| Crystal | Space group | Method | Result |
|---|---|---|---|
| LaAu2O4 | C2/c | DFT (r2SCAN) | K/G 3.50; longitudinal sound velocity v_L 4.43 km/s; S-wave velocity V_S 2.02 km/s; average sound velocity 2.27 km/s; T_D 280 K; minimum lattice thermal conductivity 0.81 W/m·K |
| titanite-type MnSi2O5 | - | r²SCAN+U | B_0 159 GPa |
| Li2PbGeO4 | Pmn21 | r²SCAN + spin-orbit coupling | valence-band spin splitting 10 meV; conduction-electron spin splitting 330 meV |
| NiAsO4·H2O | C2/c | r²SCAN+U | energy above the hull (EAH) 65 meV atom⁻¹; ρ 4.02 g/cc |
| BaNiSe2 | P4/nmm | DFT (r2SCAN) | plasma frequency ω_p 1.48 eV; rms electron group velocity at E_F 2.85 ×10⁵ m/s; product of electrical resistivity ρ and carrier mean free path λ 69.6 ×10⁻¹⁶ Ω m²; lowest plasma frequency ω_p 0.50 eV; Drude plasma energy (maximum over directions) 1.78 eV; figure of merit ρλ along the optimal transport axis 49.2 ×10⁻¹⁶ Ω m² |
| BiMnSe2Cl | C2/m | r²SCAN+rVV10 | effective electron mass in the b direction 0.21 m_e; conduction-band effective mass at 22° from [101] 0.61 m_e; conduction-band effective mass at 6° from [10−1] 0.80 m_e |
| Ti3Fe3N | Fd-3m | DFT (r2SCAN) | saturation magnetic polarisation J_s 0.59 T; P(E_F) 14 % |
| Ti4MoRu3 | P4/mmm | DFT (r2SCAN) | average Bader volume of Ti 9.4 Å³; average Bader volume of Mo 20.1 Å³; average Bader volume of Ru 20.0 Å³ |